Computed values

compound	space group	functional	surface energy γ [J/m²]
orthorhombic AlAg3(001) surface	Pmmn	r²SCAN	0.88
hexagonal PdLi(11-23) surface	P-6m2	r²SCAN	1.28